DFT results

r²SCAN+U shifted to the HSE06 gap run on Rb2NaCeCl6 (space group Fm-3m) finished: refractive index at long wavelengths = 1.55, electronic permittivity = 2.41, refractive index at 589 nm = 1.57, Abbe number = 60, onset of direct absorption at 1 per μm = 6.04 eV, calculated onset above band gap = 1.32 eV
r²SCAN run on Y4Ir3Ga (space group Pmm2, #25) finished: unscreened plasma energy of free electrons = 2.71 eV, least unscreened plasma energy over polarisations = 1.58 eV, lowest plasmon = 12.87 eV, plasmonic quality −ε1/ε2 at 633 nm = 0.13, sunlight absorbed by an opaque piece = 40 %, daylight through a 10 nm film = 22 %
r²SCAN run on Mg2PdAu (space group Fm-3m, #225) finished: nearest neighbours (Mg–Au) = 2.78 Å, nearest neighbours (Mg–Pd) = 2.78 Å
r²SCAN run on YRhPt4 (space group Cmmm, #65) finished: nearest neighbours (Rh–Pt) = 2.63 Å, nearest neighbours (Y–Pt) = 3.04 Å
r²SCAN run on Mn4Co3Ni (space group P4/mmm) finished: colour CIELAB (L*) = 74, colour CIELAB (a*) = 1, colour CIELAB (b*) = -5, colour CIELAB (C*) = 5
r²SCAN + spin-orbit coupling run on LiSrAlF6 (space group P21/c) finished: r2SCAN gap with the coupling = 8.37 eV [measured: LiSrAlF6 (P-31c): optical gap = 10.4 eV (optical absorption edge)]
r²SCAN+U run on NaSmCoWO6 (space group P21, #4) (remark: 4f levels left out) finished: calculated band gap = 2.9 eV
r²SCAN run on PtGa (space group P63/mmc) finished: nearest neighbours (Pt–Ga) = 2.57 Å
r²SCAN run on MnNi4Ga3 (space group R-3m, #166) finished: volume = 12 Å³ per atom
r²SCAN+rVV10 run on La10Bi3Te3 (space group P-62m, #189) finished: energy of formation = -1.2 eV per atom
r²SCAN+rVV10 shifted to the HSE06 gap run on Ca2SbAt (space group R-3m) finished: refractive index at long wavelengths = 2.62, electronic permittivity = 6.87, refractive index at 589 nm = 3.27, birefringence at long wavelengths = 0.029, birefringence at 589 nm = 0.305, onset of direct absorption at 1 per μm = 2.02 eV
r²SCAN run on V2GaC (space group P63/mmc) finished: electrons per atom (filled shells, V 3d) = 3.9, band centre from the Fermi level (filled shells, V 3d) = -2.68 eV, electrons per atom (filled shells, Ga 4s) = 1.2, band centre from the Fermi level (filled shells, Ga 4s) = -6.63 eV, electrons per atom (filled shells, Ga 4p) = 2.3, band centre from the Fermi level (filled shells, Ga 4p) = -3.52 eV
r²SCAN run on VMn2Si6 (space group C222, #21) finished: field gradient Vzz (V) = 2.62 ×10²¹ V/m², field gradient's asymmetry (V) = 0.48, quadrupole coupling size (V) = 3.29 MHz, highest NQR line (V) = 0.688 MHz, field gradient Vzz (Mn) = 1.56 ×10²¹ V/m², field gradient's asymmetry (Mn) = 0.47
r²SCAN run on BaBi2O5 (space group Cmcm, #63) finished: electrons per atom (filled shells, Ba 5p) = 5.9, band centre from the Fermi level (filled shells, Ba 5p) = -11.77 eV, electrons per atom (filled shells, Bi 6s) = 1.4, band centre from the Fermi level (filled shells, Bi 6s) = -9.06 eV, electrons per atom (filled shells, Bi 6p) = 1.2, band centre from the Fermi level (filled shells, Bi 6p) = -4.63 eV
r²SCAN run on Pb4O(PO4)2 (space group P21/c, #14) finished: electrons per atom (filled shells, O 2p) = 5.0, band centre from the valence band top (filled shells, O 2p) = -2.81 eV
r²SCAN + spin-orbit coupling run on C8H9NO5S (space group P-1, #2) finished: r2SCAN gap with the coupling = 2.79 eV
r²SCAN+rVV10 run on BiSb7Te12 (space group C2/m, #12) finished: mean Bader charge (Bi) = 0.76 e, mean Bader charge (Sb) = 0.60 e, mean Bader charge (Te) = -0.41 e
HSE run on Rb2CaH2Cl2 (space group I4/mmm) finished: calculated least direct gap = 5.02 eV, calculated band gap with spin-orbit coupling = 5.02 eV
r²SCAN run on stoiberite (Cu5V2O10) finished: mean electron mass = 8.70 electron masses
r²SCAN run on TiTaNb2 (space group F-43m) finished: site moments (Ti) = 0.71 μB, site moments (Ta) = 0.20 μB
r²SCAN run on Na9Sn4 (space group P63/mmc, #194) finished: states at the Fermi level = 0.30 per eV per atom
r²SCAN+rVV10 run on CuC8H16S4I (space group I4, #79) finished: electrons per atom (filled shells, Cu 3d) = 9.8, band centre from the valence band top (filled shells, Cu 3d) = -1.40 eV, electrons per atom (filled shells, C 2p) = 3.2, electrons per atom (filled shells, H 1s) = 0.6, band centre from the valence band top (filled shells, H 1s) = -6.88 eV, electrons per atom (filled shells, S 3p) = 4.1
r²SCAN+rVV10 run on K3Tm2BiSe6 (space group C2/m) finished: mean Bader charge (K) = 0.80 e, mean Bader charge (Tm) = 1.92 e, mean Bader charge (Bi) = 1.21 e, mean Bader charge (Se) = -1.24 e
r²SCAN run on Nb4AuC3 (space group P63/mmc, #194) finished: states at the Fermi level = 0.48 per eV per atom
r²SCAN run on Ni8As (space group I4/mmm, #139) finished: mean interband ε2 from 800 to 2500 nm = 54
r²SCAN+U run on Li3Cr3SiO8 (space group R-3m, #166) finished: electron mass (in the ab plane) = 1.7 m_e
r²SCAN+rVV10 run on TiNb2Se2S4 (space group R3m, #160) finished: log moment slope with log volume = 0.46, hydrostatic bulk modulus = 35.8 GPa
r²SCAN+rVV10 shifted to the HSE06 gap run on Rb4Au2BiP (space group Amm2, #38) finished: calculated onset above band gap = 0.45 eV, onset of direct absorption at 10 per μm = 2.30 eV, direct absorption at 589 nm = 2.1 per μm, efficiency of an ideal solar cell 0.5 μm thick by direct absorption = 21.4 %
r²SCAN run on Hf4VIr3 (space group I4/mmm, #139), recoil-free γ-ray resonance absorption by iridium-193 finished: mean isomer shift against Ir metal = 1.45 mm/s
r²SCAN run on Ca2AlRuO6 (space group P4/mmm, #123) finished: energy above hull = 60 meV/atom, cohesive energy = 5.65 eV/atom, density = 4.64 g/cm³
r²SCAN+U+rVV10 run on (NH3OH)2TiF6·2H2O (space group P21/c, #14) finished: hole mass (along b) = 3.4 m_e, hole mass (at 12° from c) = 12 m_e, hole mass (at 12° from the normal to the bc plane) = 31 m_e
r²SCAN run on MgNi3Si2 (space group P6/mmm, #191) finished: elastic constant (C11) = 234 GPa, elastic constant (C12) = 89.7 GPa, elastic constant (C13) = 118 GPa, elastic constant (C33) = 356 GPa, elastic constant (C44) = 90.0 GPa